DFT results

orthorhombic Ga1 O1 (Imm2) by r²SCAN -> electronic permittivity by r2SCAN 4.10